Computed values

Q: What does transition-state theory on r2SCAN+rVV10 give for the reaction O-H* + BuCN → O-(BuCN·H)* (BuCN = pentanenitrile) on amorphous SiO2 with 4.1 OH per nm² (1.45 nm² cell, gas at 10 Pa) (remark: this method missed its lab check on sticking probabilities; a lower path may exist; one patch of a glass that a learned potential made; the slab has a lower form)?
A: The Arrhenius parameter Ea for the rate constant from the adsorbed state at 250 °C is 1.63 eV, the log10 of the attempt frequency for reaction from the adsorbed state in s⁻¹ at 250 °C is 12.8, the log k (base 10, k in s⁻¹) for the surface reaction from the adsorbed state at 250 °C is -3.0, the log kb (base 10, backward reaction, s⁻¹) at 250 °C is 5.0 and the lg(rf / s⁻¹) per site, reverse reaction excluded, T = 250 °C is -5.8.

Task: estimate the HSE result for a Ta interstitial defect (Ta_i) in α-aluminum(III) oxide (chemical potentials referenced to the elemental phases) (remark: a lower state may be missing; the guest may have taken a host atom's site; a hybrid suits this metal reservoir poorly; not checked against measurements).
Answer: formation energy for EF in the middle of the band gap 8.12 eV, most stable charge state with the Fermi level at midgap 4 e and charge-state +4 formation energy (EF at the VB maximum) -8.10 eV

Q: What does LDA give for a rocksalt-structured MgO/BeO superlattice with (111) interfaces (5/1 cation-layer stacking, stress-free, C2/m symmetry, apc ≤ bpc ≤ cpc) (remark: not checked against measurements)?
A: The length of lattice vector a is 3.889 Å, the b-axis lattice constant is 4.231 Å, the c-axis lattice constant is 4.264 Å, the volume per formula unit is 17.51 Å3 and the maximum lattice angle deviation from 90° is 2.3 degrees.

Task: estimate the r²SCAN result for substitutional B on the Si site (B_Si) in orthorhombic titanium disilicide [Fddd, no. 70] (a shortest, b intermediate, c longest) (remark: another form has nearly the same energy).
Answer: Ω_rel (supercell size: 192 sites) -6.0 Å3, distance from the point-defect atom to the closest silicon atom 2.34 Å and QTAIM charge of the B defect atom -0.91 e